{"compound": "Ba4SiGe3N8", "space_group": "P-4", "method": "HSE06 hybrid DFT", "density [g/cm³]": 6.153, "mean distance to the nearest neighbour [Å]": 2.056, "lattice constant a [Å]": 5.713, "lattice constant c [Å]": 7.503, "mean distance from Si to its 4 nearest neighbours [Å]": 1.768, "mean distance from Ge to its 4 nearest neighbours [Å]": 1.867}
{"compound": "W6S8TeSe3", "space_group": "#8", "method": "rev-vdW-DF2", "density [g/cm³]": 8.042, "mean distance to the nearest neighbour [Å]": 2.471, "lattice constant a [Å]": 39.86, "lattice constant b [Å]": 3.229, "lattice constant c [Å]": 5.585, "β of the conventional cell [°]": 98.03}
{"compound": "Ba6AlIn3O12", "space_group": "#38", "method": "r2SCAN meta-GGA", "density [g/cm³]": 6.261, "mean distance to the nearest neighbour [Å]": 2.198, "lattice constant a [Å]": 5.825, "lattice constant b [Å]": 5.825, "lattice constant c [Å]": 21.69, "mean distance from In to its 5 nearest neighbours [Å]": 2.131}
{"compound": "Ca2HFBrCl", "space_group": "I212121", "method": "r²SCAN+D3(BJ)", "density [g/cm³]": 3.273, "mean distance to the nearest neighbour [Å]": 2.528, "lattice constant a [Å]": 5.390, "lattice constant b [Å]": 5.407, "mean distance from Br to its 8 nearest neighbours [Å]": 3.113, "mean distance from Cl to its 8 nearest neighbours [Å]": 3.020}
{"compound": "Y3Cu3AlIn2", "space_group": "#38", "method": "r2SCAN meta-GGA", "density [g/cm³]": 6.488, "mean distance to the nearest neighbour [Å]": 2.762, "lattice constant a [Å]": 3.918, "lattice constant b [Å]": 12.80, "lattice constant c [Å]": 7.290, "mean distance from In to its 12 nearest neighbours [Å]": 3.085}
{"compound": "CsRbMg4Hg4As6", "space_group": "#69", "method": "HSE06 hybrid DFT", "density [g/cm³]": 5.986, "mean distance to the nearest neighbour [Å]": 2.832, "lattice constant a [Å]": 8.911, "lattice constant b [Å]": 8.975, "lattice constant c [Å]": 21.75, "mean distance from Cs to its 20 nearest neighbours [Å]": 4.157}
{"compound": "Mg2ZnCdS4", "space_group": "#8", "method": "HSE06 hybrid DFT", "density [g/cm³]": 3.252, "mean distance to the nearest neighbour [Å]": 2.407, "lattice constant a [Å]": 13.01, "lattice constant b [Å]": 8.013, "lattice constant c [Å]": 9.516, "β of the conventional cell [°]": 133.1}
{"compound": "Mn2CoNi3Au2N", "space_group": "#42", "method": "DFT (PBEsol)", "density [g/cm³]": 11.87, "mean distance to the nearest neighbour [Å]": 2.077, "lattice constant a [Å]": 7.370, "lattice constant b [Å]": 7.626, "lattice constant c [Å]": 7.496, "mean distance from Ni to its nearest neighbour [Å]": 1.945}
{"compound": "Zr6Ru2LiZn3", "space_group": "I4mm", "method": "r2SCAN meta-GGA", "density [g/cm³]": 7.327, "mean distance to the nearest neighbour [Å]": 2.840, "lattice constant a [Å]": 4.667, "lattice constant c [Å]": 19.83, "mean distance from Zn to its 8 nearest neighbours [Å]": 2.874, "mean distance from Li to its 8 nearest neighbours [Å]": 2.876}
{"compound": "MnPdNi4", "space_group": "#2", "method": "DFT (PBEsol)", "density [g/cm³]": 9.505, "mean distance to the nearest neighbour [Å]": 2.463, "mean distance from Mn to its 12 nearest neighbours [Å]": 2.552}
{"compound": "Al2B6P2Sb5As", "space_group": "#8", "method": "r2SCAN meta-GGA", "density [g/cm³]": 4.896, "mean distance to the nearest neighbour [Å]": 2.165, "lattice constant a [Å]": 12.20, "lattice constant b [Å]": 7.316, "lattice constant c [Å]": 8.961, "β of the conventional cell [°]": 132.9}
{"compound": "Sr3Au2SnPb3", "space_group": "#8", "method": "DFT (PBEsol)", "density [g/cm³]": 8.812, "mean distance to the nearest neighbour [Å]": 2.963, "lattice constant a [Å]": 11.65, "lattice constant b [Å]": 4.948, "lattice constant c [Å]": 9.510, "β of the conventional cell [°]": 106.2}
{"compound": "Pd2Co2Ni2SiGe2", "space_group": "#6", "method": "r2SCAN meta-GGA", "density [g/cm³]": 8.967, "mean distance to the nearest neighbour [Å]": 2.360, "lattice constant b [Å]": 3.551, "β of the conventional cell [°]": 119.9, "mean distance from Ge to its 9 nearest neighbours [Å]": 2.476, "mean distance from Si to its 9 nearest neighbours [Å]": 2.427}
{"compound": "Cu3AuInSb", "space_group": "R3m", "method": "r2SCAN meta-GGA", "density [g/cm³]": 10.31, "mean distance to the nearest neighbour [Å]": 2.725, "lattice constant a [Å]": 5.186, "lattice constant c [Å]": 12.95, "mean distance from Cu to its 6 nearest neighbours [Å]": 2.604, "mean distance from Au to its 6 nearest neighbours [Å]": 2.627}
{"compound": "Ti2MoIr3Si3", "space_group": "#38", "method": "r2SCAN meta-GGA", "density [g/cm³]": 10.95, "mean distance to the nearest neighbour [Å]": 2.470, "lattice constant a [Å]": 3.794, "lattice constant b [Å]": 10.68, "lattice constant c [Å]": 6.382, "mean distance from Ir to its 12 nearest neighbours [Å]": 2.728}
{"compound": "Ti8Ge4AlSnPb2", "space_group": "#12", "method": "r2SCAN meta-GGA", "density [g/cm³]": 6.650, "mean distance to the nearest neighbour [Å]": 2.611, "lattice constant a [Å]": 12.26, "lattice constant b [Å]": 7.084, "lattice constant c [Å]": 8.183, "β of the conventional cell [°]": 119.9}